According to PBEsol ΔSCF on r2SCAN+rVV10 geometries, a surface Ga atom (bonded to 3 As, and to C of the adsorbate; 0.3 Å below the adsorbate-free surface's top heavy atom) beside intact adsorbed Pt(MeCp)Me3 on clean GaAs(110) slab (surface concentration Γ = 0.74 nm⁻²) (remark: its lab check passed, but had no case like this; partly dissociated, with a bond stretched by over 18%; its calibration, in a metal, may not carry over) has a Ga 2p3/2 core-level binding energy (CLBE, from the surface's pre-adsorption vacuum level, aligned to one measured peak) of 1121.42 eV.
At the PBEsol ΔSCF on r2SCAN+rVV10 geometries level, a surface Ga atom (bonded to 3 N, and to C of the adsorbate; 0.2 Å above the adsorbate-free surface's top heavy atom) beside reacted Pt(MeCp)Me3 (split into C8H13Pt (on Ga and N) and CH3 (on Ga)) on clean GaN(10-10) slab (surface concentration Γ = 1.01 nm⁻²) (remark: its lab check passed, but had no case like this; its calibration, in a metal, may not carry over; other products may be lower) shows a Ga 2p3/2 core-level binding energy (CLBE, from the surface's pre-adsorption vacuum level, aligned to one measured peak) of 1121.43 eV.
At the HSE06 ΔSCF on r2SCAN+rVV10 geometries level, a surface Ga atom (bonded to 2 As, and to O of the adsorbate; 0.8 Å below the adsorbate-free surface's top heavy atom) beside adsorbed atomic O on clean In0.5Ga0.5As(110) slab (surface concentration Γ = 0.69 nm⁻²) (remark: its lab check passed, but had no case like this; the alloy is an ordered stand-in; its calibration, in a metal, may not carry over; a bond of the surface opens) shows a Ga 2p3/2 core-level binding energy (CLBE, from the surface's pre-adsorption vacuum level, aligned to one measured peak) of 1122.12 eV.
At the HSE06 ΔSCF on r2SCAN+rVV10 geometries level, a surface Ga atom (bonded to 4 O, and to Cl of the adsorbate; 0.3 Å below the adsorbate-free surface's top heavy atom) beside reacted HfCl4 (split into Cl3Hf (on Ga and O) and Cl (on Ga)) on pristine β-Ga2O3(010) (surface concentration Γ = 0.73 nm⁻²) (remark: its lab check passed, but had no case like this; the surface is metastable, as it has a lower form; its calibration, in a metal, may not carry over; other products may be lower) shows a Ga 2p3/2 core-level binding energy (CLBE, from the surface's pre-adsorption vacuum level, aligned to one measured peak) of 1123.35 eV.
According to r2SCAN ΔSCF on r2SCAN+rVV10 geometries, a Ga atom (bonded to 3 C, and to N of the surface) of intact adsorbed GaEt3 on (NH2 + H)/Si(100)-(2×1) (one pair per dimer, all NH2 on one side of the row) (surface concentration Γ = 0.85 nm⁻²) (remark: its lab check passed, but had no case like this; its calibration, in a metal, may not carry over) has a Ga 2p3/2 core-level binding energy (CLBE, from the surface's pre-adsorption vacuum level, aligned to one measured peak) of 1120.00 eV.